DFT results

PtCaBa in P4/nmm by r²SCAN → heat of formation -0.72 eV per atom
MgScZr2 in Pmm2 by r²SCAN → heat of formation 0.02 eV per atom